{"compound": "pyridine adsorbed on bare Cu(100)", "system": "coverage 0.99 per nm², intact", "method": "rev-vdW-DF2", "remark": "the same calculation in r2SCAN+rVV10 missed its lab check", "electronic adsorption energy ΔE_ads, exothermic negative [eV]": -0.79}
{"compound": "adsorption structure of CH4 on bare, non-hydroxylated β-Ga2O3(010)", "system": "adsorbed as the whole molecule, 0.73 per square nanometre", "method": "HSE06-D3//r²SCAN+rVV10", "remark": "the surface is metastable, as it has a lower form", "electronic adsorption energy ΔE_ads, exothermic negative [eV]": -0.34}
{"compound": "1,3-butadiene adsorbed on hydroxylated α-Al2O3(0001), with 15.3 bridging OH per nm²", "system": "coverage 0.73 per nm², intact", "method": "rev-vdW-DF2//r²SCAN+rVV10", "remark": "not checked against measurements", "electronic adsorption energy ΔE_ads, exothermic negative [eV]": -0.42}
{"compound": "CH3 adsorbed on Al/Ni-terminated NiAl(110) precovered with 6.4 CH per nm²", "system": "0.94 nm² cell", "method": "RPBE//rev-vdW-DF2", "remark": "the same calculation in rev-vdW-DF2 missed its lab check on clean surfaces; the layer rearranges into a lower form than its reference", "adsorbate binding energy (negative = attractive) [eV]": -1.13, "shift in adsorption energy vs. the clean surface (positive if weaker) [eV]": -0.01}
{"compound": "MoH2Cp2 adsorbed on Mo(110) precovered with 11.4 O per nm²", "system": "lateral cell area: 1.75 nm²", "method": "r²SCAN+rVV10//rev-vdW-DF2", "remark": "the same calculation in rev-vdW-DF2 missed its lab check on clean surfaces; the layer has a lower arrangement that the search missed", "adsorbate binding energy (negative = attractive) [eV]": -2.39}
{"compound": "MeOH adsorbed on hydroxylated monoclinic ZrO2(-111), with 4.5 bridging OH per nm²", "system": "adsorbed as the whole molecule, 0.75 per square nanometre", "method": "HSE06-D3//r²SCAN+rVV10", "remark": "not checked against measurements; a bond of the surface opens", "electronic adsorption energy ΔE_ads, exothermic negative [eV]": -1.39}
{"compound": "SiHCl3 adsorbed on Si(111), with one CH3 on each top Si atom", "system": "coverage 0.87 per nm², intact", "method": "HSE06-D3//r²SCAN+rVV10", "remark": "not checked against measurements", "electronic adsorption energy ΔE_ads, exothermic negative [eV]": -0.36}
{"compound": "RuCp2 adsorbed on hydroxylated wurtzite ZnO(0001), with 5.6 bridging OH per nm²", "system": "adsorbed as the whole molecule, 0.92 per square nanometre", "method": "r²SCAN+rVV10", "remark": "not checked against measurements; the slab has an unscreened polarization field", "electronic adsorption energy ΔE_ads, exothermic negative [eV]": -0.78}
{"compound": "AlMe2Cl adsorbed on amorphous InGaZnO4 with 6.9 OH per nm²", "system": "adsorbed as the whole molecule, 0.86 per square nanometre", "method": "RPA+rSE@PBEsol//r²SCAN+rVV10", "remark": "not checked against measurements; one small patch, and a learned potential made the glass; counts from the monomer, though the vapour can be largely dimers; the surface is metastable, as it has a lower form; a bond of the surface opens", "electronic adsorption energy ΔE_ads, exothermic negative [eV]": -2.12}
{"compound": "HCHO adsorbed on Ir(111)", "method": "rev-vdW-DF2", "remark": "this method missed its lab check; some starts fell apart, so it may be short-lived", "adsorbate binding energy (negative = attractive) [eV]": -1.08, "formation energy taking CH4(g), H2O(g) and H2(g) as reference states [eV]": 1.26}
{"compound": "ZnEt2 adsorbed on β-Si3N4(0001) with 6.0 OH and 6.0 NH per nm²", "system": "adsorbed as the whole molecule, 0.67 per square nanometre", "method": "ωB97M-V//r²SCAN+rVV10", "remark": "not checked against measurements; the surface is metastable, as it has a lower form", "electronic adsorption energy ΔE_ads, exothermic negative [eV]": -0.68}
{"compound": "W(CO)6 adsorbed on bare cubic TaN(100), distorted", "system": "coverage 0.65 per nm², intact", "method": "r²SCAN+rVV10", "remark": "this method missed its lab check; a lower magnetic state wasn't used; the thin slab distorts; the surface is metastable, as it has a lower form", "electronic adsorption energy ΔE_ads, exothermic negative [eV]": -3.47}